{"compound": "monoclinic In3Ga3STe5", "space_group": "Cm, no. 8", "system": "ultrathin sheet, 1-layer slab", "method": "HISS", "remark": "doubtful", "electron affinity [eV]": 3.7}
{"compound": "monoclinic Pt2Se3Te", "space_group": "Pm, no. 6", "system": "ultrathin sheet, 2-layer stack", "method": "DFT (LDA)", "remark": "doubtful", "electron affinity [eV]": 4.5}
{"compound": "monoclinic Ba2SrSn2Sb4", "space_group": "C2/m, no. 12", "system": "(010) surface plane, 10.7 Å slab", "method": "r²SCAN+rVV10", "electron affinity [eV]": 3.2}
{"compound": "InSbTe3", "space_group": "Pnma", "system": "sheet, 2 layers", "method": "HISS", "electron affinity [eV]": 4.3}
{"compound": "trigonal Na2SrO2", "space_group": "P-3m1, no. 164", "system": "(11-20) surface plane, 11.2 Å slab", "method": "DFT (LDA)", "electron affinity [eV]": 1.5}
{"compound": "SnTe", "space_group": "Pnma", "system": "sheet, 2 layers", "measured": "SnTe (Fm-3m): electron affinity = 4.2 eV (8e+20 carriers per cm³, from Al-Al2O3-SnTe junction, tunnelling)", "method": "r²SCAN+rVV10", "electron affinity [eV]": 3.6}
{"compound": "Rb2MgHF3", "system": "(100) surface slab, ~10 Å slab cut parallel to the {100} planes of the tetragonal parent structure", "method": "HSEsol", "electron affinity [eV]": 0.7}
{"compound": "tetragonal CdHg4Se4Te", "space_group": "I-4m2, no. 119", "system": "(100) surface plane, 6.6 Å slab", "method": "DFT (r2SCAN)", "electron affinity [eV]": 4.5}
{"compound": "rhombohedral KTlCl2", "space_group": "R3m, no. 160", "system": "(11-20) surface plane, 10.8 Å slab", "method": "mBEEF", "electron affinity [eV]": 1.8}
{"compound": "trigonal ZnHfN2", "space_group": "P3m1, no. 156", "system": "(11-20) surface plane, 8.1 Å slab", "method": "vdW-DF2", "electron affinity [eV]": 2.3}
{"compound": "Cr2MnZnF8", "space_group": "C2/m", "system": "(100) surface, 6.8 Å film", "method": "HISS", "remark": "not the ground state", "electron affinity [eV]": 2.3}
{"compound": "rhombohedral In3GaTe4", "space_group": "R-3m, no. 166", "system": "(11-20) surface plane, 4.3 Å slab", "method": "DFT (PBEsol)", "electron affinity [eV]": 4.7}
{"compound": "hexagonal Be3N2", "space_group": "P6_3/mmc, no. 194", "system": "(10-10) surface plane, 7.4 Å slab", "method": "SCAN+rVV10", "electron affinity [eV]": 2.1}
{"compound": "In2SiS3", "space_group": "P-1", "system": "sheet, 3 layers", "method": "MS0", "remark": "doubtful: the k-points may have missed a band edge, or a crossing of bands", "electron affinity [eV]": 2.8}
{"compound": "trigonal Cd6Se5Te", "space_group": "P31m, no. 157", "system": "(10-10) surface plane, 13.1 Å slab", "method": "hybrid DFT (HSE06)", "electron affinity [eV]": 4.1}
{"compound": "trigonal Ga3AlPAs3", "space_group": "P3m1, no. 156", "system": "(11-20) surface plane, 4.0 Å slab", "method": "HISS+SOC", "electron affinity [eV]": 3.5}
{"compound": "monoclinic Bi2O2Se", "space_group": "C2/c, no. 15", "system": "(001) surface plane, 5.7 Å slab", "method": "DFT (LDA)", "electron affinity [eV]": 4.6}
{"compound": "CoCl3", "space_group": "P-31m", "system": "sheet, 4 layers", "method": "hybrid DFT (HSE06)", "electron affinity [eV]": 4.9}
{"compound": "WSTe", "system": "ultrathin sheet", "method": "r²SCAN+D3(BJ)", "electron affinity [eV]": 3.8}
{"compound": "AgCd2GaS4", "space_group": "I-42m", "system": "(100) surface, 8.6 Å film", "method": "DFT (PBEsol)", "electron affinity [eV]": 4.8}
{"compound": "FeWO4Cl", "space_group": "P4/nmm", "system": "sheet, 2 layers", "method": "hybrid DFT (HSE06)", "remark": "not the ground state", "electron affinity [eV]": 6.1}
{"compound": "orthorhombic Cd2Hg3Te5", "space_group": "Imm2, no. 44", "system": "(100) surface plane, 6.9 Å slab", "method": "DFT (PBEsol)", "electron affinity [eV]": 4.0}
{"compound": "monoclinic VNbO4", "space_group": "C2/m, no. 12", "system": "(001) surface plane, 6.2 Å slab", "method": "hybrid DFT (HSE06)", "electron affinity [eV]": 3.0}
{"compound": "trigonal Cd6SSe5", "space_group": "P31m, no. 157", "system": "(10-10) surface plane, 19.2 Å slab", "method": "DFT (PBEsol)", "electron affinity [eV]": 4.7}
{"compound": "trigonal CsNaPH", "space_group": "P3m1, no. 156", "system": "(11-20) surface plane, 15.2 Å slab", "method": "DFT (r2SCAN)", "electron affinity [eV]": 1.7}
{"compound": "Ag2CdGeS4", "space_group": "I-42m", "system": "(100) surface, 13.9 Å film", "method": "DFT (PBEsol)", "electron affinity [eV]": 5.3}
{"compound": "orthorhombic Ag2ZnSiS4", "space_group": "Pmn2_1, no. 31", "system": "(110) surface plane, 10.0 Å slab", "method": "hybrid DFT (HSE06)", "electron affinity [eV]": 3.2}
{"compound": "orthorhombic BaHOBr", "space_group": "Pnma, no. 62", "system": "(010) surface plane, 8.6 Å slab", "method": "hybrid DFT (HSE06)", "electron affinity [eV]": 1.8}
{"compound": "orthorhombic SrO3", "space_group": "Aea2, no. 41", "system": "(100) surface plane, 11.7 Å slab", "method": "DFT (LDA)", "electron affinity [eV]": 2.1}
{"compound": "monoclinic Ga2NP", "space_group": "Cm, no. 8", "system": "(010) surface plane, 5.3 Å slab", "method": "DFT (PBEsol)", "electron affinity [eV]": 4.4}
{"compound": "MgCd5Te6", "space_group": "Cm", "system": "(010) surface, 20.6 Å film", "method": "DFT (r2SCAN)", "electron affinity [eV]": 3.9}
{"compound": "orthorhombic Al2Se3", "space_group": "Imm2, no. 44", "system": "(110) surface plane, 14.5 Å slab", "method": "DFT (PBEsol)", "electron affinity [eV]": 4.2}